Calculations on S–Ga in 1.9 µm of silicon, doped to 2e14 cm⁻³ with VASP (PBE, full mesh) yield a decimal logarithm of the dark-current density J$_d$ of -18.2 A/cm².
Calculations on Te–Sn in 15 µm of silicon, doped to 1e16 cm⁻³ with drift-diffusion with capture rates from HSE06-corrected PBE levels and PBE couplings yield a decimal logarithm of the dark-current density J$_d$ of -19.8 A/cm².
With drift-diffusion with HSE06 levels and capture coefficients, we obtain for Ca in 400 nm of Ga21In15N36, doped to 3e16 cm⁻³ a decimal logarithm of the dark-current density J$_d$ of -25.2 A/cm².
With SRH generation in a device model with HSE06 levels and capture coefficients, we obtain for the Ca impurity in 700-nm-thick Ga$_{17}$In$_{19}$N$_{36}$ with a doping density of 1 × 10¹⁸ cm⁻³ a decimal logarithm of the dark-current density J$_d$ of -18.4 A/cm².
Calculations on a 400 nm Ga$_{19}$In$_{17}$N$_{36}$ layer (doping level 1E17/cm³) containing Sr impurities with SRH generation in a device model with HSE06 levels and capture coefficients yield a decimal logarithm of the dark-current density J$_d$ of -14.3 A/cm².
With drift-diffusion with capture rates from HSE06-corrected PBE levels and PBE couplings, we obtain for the Te–Al pair in 3 µm thick Si doped to 1.5 × 10¹⁵ cm⁻³ a decimal logarithm of the dark-current density J$_d$ of -21.6 A/cm².